First-principles data

When a neutral vacancy on the oxygen sublattice (site 1 of 4) in monoclinic V3MnO8 in C2, #5 (24-atom cell) is calculated with DFT (r2SCAN) (remark: not the ground state), the density of states within about 0.4 eV of the Fermi level is 0.142 states/eV per atom, the spin polarisation near the Fermi level is 82.50 %, the net spin moment of the cell is 12 μB and the largest spin moment on one atom is 4.075 μB.
We ran DFT-PBEsol on orthorhombic Nb9Pd25Au2 in Immm, #71 (middle pair) and found that its density of states within about 0.4 eV of the Fermi level is 0.508 states/eV per atom and its interaction energy of the pair (negative for attraction) is -0.009 eV.
When neutral interstitial carbon in orthorhombic Hf4Al3 in Cmmm, #65 (28-atom cell) is calculated with rev-vdW-DF2, the density of states within about 0.4 eV of the Fermi level is 0.537 states/eV per atom.
We ran DFT-PBEsol on a neutral vacancy on the iron sublattice in orthorhombic ScFe2CP in Cmcm, #63 (30-atom cell) and found that its density of states within about 0.4 eV of the Fermi level is 0.585 states/eV per atom.
We ran DFT (r2SCAN) on a neutral vacancy on the nickel sublattice (site 2 of 3) in hexagonal TaNi7 in P-6m2, #187 (24-atom cell) and found that its density of states within about 0.4 eV of the Fermi level is 1.323 states/eV per atom.
We ran WC on monoclinic In6P2As3Sb in P2/m, #10 and found that its density of states within about 0.4 eV of the Fermi level is 0.478 states/eV per atom.
When Tl substituting for Al in Zr3In2Al in P4/mmm (1 in 4) is calculated with DFT (LDA), the density of states within about 0.4 eV of the Fermi level is 0.697 states/eV per atom.
When monoclinic ordered TaW0.5Mo0.5N2 in P2/m, #10 is calculated with MS-B86bl, the density of states within about 0.4 eV of the Fermi level is 0.384 states/eV per atom.
We ran DFT (r2SCAN) on a neutral vacancy on the palladium sublattice in triclinic PdNF in P-1, #2 (36-atom cell) (remark: doubtful: it relaxed to a cell whose proportions differ from the given one's by over 8%) and found that its density of states within about 0.4 eV of the Fermi level is 0.202 states/eV per atom.
When monoclinic ordered Hf0.5Zr0.5Ta0.25Nb0.75Sn in C2, #5 is calculated with DFT (r2SCAN), the density of states within about 0.4 eV of the Fermi level is 0.538 states/eV per atom.
When a neutral vacancy on the rhodium sublattice (5-fold site) in tetragonal Rh5Ge7 in I4mm, #107 (36-atom cell) is calculated with DFT-PBEsol (remark: doubtful: the average over energy may be far from the value at the Fermi level itself, and can even change the other way), the density of states within about 0.4 eV of the Fermi level is 0.448 states/eV per atom.
We ran DFT-PBEsol on lanthanum incorporated on the strontium sublattice in tetragonal SrZn2Al6 in P4/mmm, #123 (1 in 4) (remark: doubtful) and found that its density of states within about 0.4 eV of the Fermi level is 0.426 states/eV per atom.
We ran DFT (LDA) on tetragonal ZrNbZn6 in P4/mmm, #123 and found that its density of states within about 0.4 eV of the Fermi level is 0.541 states/eV per atom.
We ran r2SCAN+rVV10 on manganese incorporated on the copper sublattice in tetragonal TiPt2Cu in P4/mmm, #123 (1 in 8) and found that its density of states within about 0.4 eV of the Fermi level is 0.451 states/eV per atom, its spin polarisation near the Fermi level is -8.71 %, its net spin moment of the cell is 4.505 μB and its largest spin moment on one atom is 4.152 μB.
When AgAl5 in P3m1 is calculated with DFT (LDA), the density of states within about 0.4 eV of the Fermi level is 0.372 states/eV per atom.
We ran AM05 on nickel incorporated on the ruthenium sublattice (site 3 of 3) in tetragonal Ru6RhAl7 in P4/mmm, #123 (16.7% Ni) and found that its density of states within about 0.4 eV of the Fermi level is 0.614 states/eV per atom.